With HSE06, we obtain for Ni on Ti's site in rutile TiO2 (space group P42/mnm) (charge +2, spin 1, about Cs symmetry, nucleus: Ti with 6 O at 1.81 to 2.20 Å, 2.2 Å from the atom with the most spin) (remark: hardly checked against measurements for such a metal; a lower, rearranged state exists; the ground state is unsure) a principal value of A(⁴⁷Ti) with the smallest magnitude of 2.75 MHz, an intermediate-magnitude principal value of the ⁴⁷Ti hyperfine tensor of 2.88 MHz, a ⁴⁷Ti principal hyperfine coupling constant (largest in magnitude) of 2.94 MHz and a core-polarization contribution to the ⁴⁷Ti isotropic hyperfine coupling of -0.68 MHz.